{"formula": "ReMoW₂Se₈", "sg": "No. 6", "case": "uniaxial strain ε = +1.2% along [100]", "xc": "PBE+D3(BJ)", "maximum first-shell bond length around molybdenum [angstrom]": 2.839, "mean ε_trans [%]": -0.320}
{"formula": "Mo₂WNb", "sg": "No. 6", "case": "(001)-plane biaxial strain: +1%", "xc": "PBEsol", "maximum first-shell bond length around molybdenum [angstrom]": 2.779, "(001) out-of-plane strain [%]": -0.931}
{"formula": "Mo₃WTe₈", "sg": "No. 25", "case": "(010)-plane biaxial strain: +2%", "xc": "rVV10", "maximum first-shell bond length around molybdenum [angstrom]": 2.784, "(010) out-of-plane strain [%]": -1.099}
{"formula": "MoW₂Si₆", "sg": "No. 69", "case": "uniaxial strain ε = -1.5% along [001]", "xc": "PBEsol", "maximum first-shell bond length around molybdenum [angstrom]": 2.624, "mean ε_trans [%]": 0.206}
{"formula": "MoWO₆", "sg": "No. 26", "case": "uniaxial strain ε = -0.5% along [010]", "xc": "rVV10", "maximum first-shell bond length around molybdenum [angstrom]": 2.112, "mean ε_trans [%]": 0.160}
{"formula": "Mo₃W", "sg": "No. 10", "case": "(001)-plane biaxial strain: +1.5%", "xc": "PBEsol", "maximum first-shell bond length around molybdenum [angstrom]": 2.761, "(001) out-of-plane strain [%]": -1.280}
{"formula": "Mo₃WS₈", "sg": "No. 25", "xc": "r2SCAN+rVV10", "maximum first-shell bond length around molybdenum [angstrom]": 2.412}